At the HSE06 level, O_i near the SiO$_2$/Si$_3$N$_4$ interface (on the a-SiO$_2$ side, 5.5 Å from interface 1, bonds to Si: 2 at charge 0, 2 at charge -2) (remark: one site in one model; shallow levels aren't counted; the defect moves or rebonds away from this site; its depth differs with its charge) shows a stable charge with the Fermi level at the VBM of amorphous Si3N4 of 0.00 e and a stable charge with the Fermi level at the CBM of amorphous Si3N4 of -2 e.